{"compound": "YFe₂Si₂", "space_group": "I4/mmm", "method": "r2SCAN", "remark": "without LO-TO splitting", "maximum zone-center phonon frequency (no LO-TO splitting) [cm⁻¹]": 416}